monoclinic Al₂Ga₃In₃N₈ (No. 8), -3% biaxial strain in the (100) plane / DFT (PBE) / distance from N to its farthest first-shell neighbor 2.183 Å / relative change in the (100) interplanar spacing 1.628 %
rhombohedral C₂N₅Ti₆V (No. 160), +1.5% biaxial strain in the (0001) plane / DFT (PBEsol) / electronic density of states near the Fermi level (within about 0.4 eV) 0.402 states/eV per atom / energy relative to the unstrained structure 7.507 meV atom⁻¹ / ⟨σ_∥⟩ (tension positive) 8.556 GPa
hexagonal S₂W (No. 194), at 2 GPa / PBE+D3(BJ) / lowest ω_opt(Γ) (< 0 if imaginary) 35.93 cm⁻¹ / relative permittivity ε_r (electronic contribution, averaged over directions) 12.08; vs experimental value: S2W (3R, R3m) at ambient pressure: electronic permittivity 6.8 (along c, 77 K, derived from reflectance at 0.83 um, liquid-nitrogen temperature)
monoclinic GaIn₂N₈Sc₅ (No. 8) / PET-OMAD-S+D3(BJ) (machine-learned potential) / cell volume per atom 11.0 Å³ per atom
tetragonal Cd₂Te₃Zn (No. 119), at 1 GPa / BLYP / calculated minimum vertical band gap 0.481 eV
PdAu7 (Cmmm) / WC / cell volume per atom 17.0 Å³ per atom
orthorhombic Co₂Si₂TiV (No. 26), +2.4% uniaxial strain along [001], other dimensions held / DFT (PBE) / electronic density of states near the Fermi level (within about 0.4 eV) 0.797 states/eV per atom / energy relative to the unstrained structure 6.513 meV atom⁻¹ / uniaxial tensile stress (negative in compression) 6.870 GPa
WC-type MoN (P-6m2) / PBE+D3(BJ) / volumetric mass density 9.195 g/cm^3 / average nearest-neighbour interatomic distance 2.169 Å / lattice parameter a 2.845 Å / lattice constant c 2.834 Å / shortest Mo–X distance (X any atom) 2.169 Å; vs experimental value: a = 2.87, c = 2.81 Å (Bh); MoN (hexagonal): density 9.18 g/cm³ (theoretical density)
hexagonal SbTe₄Y (No. 187), at 3 GPa / DFT (PBEsol) / cell volume per atom 30.0 Å³ per atom
Hf2Se3S3, sheet / DFT (PBE) / calculated minimum vertical band gap 0.647 eV
cubic Ba₂MnO₆V (No. 225) / PBE+U / formation energy -2.69 eV per atom
Mg4SnSiO8 (F-43m) / DFT (PBE) / calculated band gap E_g 3.22 eV
orthorhombic N₃Sc₂Y (No. 63) / r2SCAN meta-GGA / CBM effective mass 0.40 m_e
cubic Cs₂F₆MoNa (No. 225) / PW91 / maximum local spin moment 2.517 μB
TaNbV2O10 (Pm), -2% uniaxial strain along [010] / MACE-MPA-0 (machine-learned potential) / cell volume per atom 13.5 Å³ per atom
fcc Au / r2SCAN meta-GGA / electronic density of states near the Fermi level (within about 0.2 eV) 0.272 states/eV per atom / average v_F 14.16 10⁵ m/s / G_VRH 18.34 GPa / Hill Young's modulus E_H 52.93 GPa / stiffness matrix element C11 169.2 GPa / stiffness matrix element C12 147.4 GPa; vs experimental value: shear modulus 27.5 GPa, Young's modulus 82.7 GPa (wrought), C11 190 GPa, C12 162.98 GPa (single crystal, 296.5 K)